Crystal & Space group & Case & Theory & Remark & Lattice thermal conductivity at 300 K (1e17 defects/cm³) [W/(m K)] & Lattice thermal conductivity at 300 K (1e18 defects/cm³) [W/(m K)] & Lattice thermal conductivity at 300 K (1e19 defects/cm³) [W/(m K)] & Lattice thermal conductivity at 300 K (1e20 defects/cm³) [W/(m K)] \\
\hline
4H-SiC & P63mc & Zr on C's site, 4H polytype, quasi-cubic (k) C site, charge +1, 1 unpaired electron, Zr relaxed off the site, no free-carrier scattering, averaged over directions & HSE06 (partly with r2SCAN force constants) + T-matrix and Boltzmann transport & the same calculation in r2SCAN missed its lab check on dopants that give free carriers; the defect's scattering is probably a little low; leaves out scattering by the defect's spin or reorientation; from a small supercell, whose images affect the defect strongly & 466 & 431 & 302 & 140 \\